Calculated properties

We ran r2SCAN+rVV10 on Rb2HfF6 in P-3m1 and found that its density is 5.18 g/cm³, its energy above competing phases is 6 meV/atom and its cohesive energy is 5.26 eV/atom.
We ran DFT-r2SCAN on the (201) surface of LuPt2Si in Pnma and found that its work function is 4.28 eV.